DFT results

Calculations on hexagonal Mo<sub>2</sub>RuAl<sub>3</sub> [P6<sub>3</sub>/mmc, no. 194] with HSE12s+SOC yield a calculated E<sub>g</sub> of 0.00 eV.
With vdW-DF-C09, we obtain for tetragonal Al<sub>3</sub>PSb<sub>2</sub> [I-4m2, no. 119] (biaxial ε<sub>∥</sub> = -1%, (110) plane) a volume per atom of 26.2 Å³/atom.
With DFT-PBEsol, we obtain for Tl2BiAsTe4 [P2/m] an average bond length from Tl to its 6 closest atoms of 3.333 Å.
Calculations on cubic ScNbAl<sub>4</sub> [F-43m, no. 216] with LAK yield an E<sub>f</sub> of -0.52 eV per atom.
Calculations on cubic La<sub>3</sub>TlC [Pm-3m, no. 221] with DFT-PBEsol yield a volume per atom of 27.5 Å³/atom.
With DFT-PBEsol, we obtain for spinel Mg<sub>2</sub>GeO<sub>4</sub> ([001] axis strained by +3%, remaining dimensions unchanged) an E<sub>strained</sub> − E<sub>unstrained</sub> of 7.031 meV per atom and an axial stress under uniaxial loading (tensile positive) of 7.701 GPa.
With DFT-PBEsol, we obtain for orthorhombic TaNb<sub>3</sub>AsN<sub>3</sub> [Pmm2, no. 25] a mean density of states in a window of roughly ±0.2 eV centred on E<sub>F</sub> of 0.431 states/eV per atom, an isotropic shear modulus μ (Hill approximation) of 107.8 GPa, a VRH Young's modulus of 284.6 GPa, a Poisson's ratio (Voigt–Reuss–Hill average) of 0.321, a longitudinal acoustic velocity (polycrystalline average) of 6.470 km/s and a transverse acoustic velocity v<sub>T</sub> in polycrystalline form of 3.325 km/s.
With DFT (LDA), we obtain for quaternary Heusler MnCoNiSn [F-43m] a volume per atom of 12.6 Å³/atom.